[r²SCAN] zinc and silicon co-doped GaN, hexagonal BN-like polymorph with planarity enforced, 8.33% and 8.33% of cation sites respectively, ε_xx = ε_yy = -2% referred to the wurtzite phase's (0001) plane, one SQS realization, Ga₄₀Zn₄Si₄N₄₈ (remark: not checked against measurements): energy relative to the wurtzite film = 634.6 meV per formula unit
[GGA-PBEsol] calcium and zirconium co-doped AlN, hexagonal BN-like polymorph with planarity enforced, 16.7% and 16.7% of cation sites respectively, ε_xx = ε_yy = +1% referred to the wurtzite phase's (0001) plane, one SQS realization, Al₃₂Ca₈Zr₈N₄₈ (remark: not checked against measurements): energy relative to the wurtzite film = 209.4 meV per formula unit
[LDA] layered hexagonal AlN held planar, containing substitutional oxygen on 6.25% of anion sites compensated by vacancies on 2.08% of cation sites, clamped to the wurtzite phase's (0001) plane at -1% biaxial strain, Al47N45O3 cell (remark: not checked against measurements): energy relative to the wurtzite film = 452.1 meV per formula unit
[LDA] calcium and titanium co-doped GaN, hexagonal BN-like polymorph with planarity enforced, 16.7% and 16.7% of cation sites respectively, ε_xx = ε_yy = 0% referred to the wurtzite phase's (0001) plane, one SQS realization, Ga₃₂Ca₈Ti₈N₄₈ (remark: not checked against measurements): energy relative to the wurtzite film = 363.7 meV per formula unit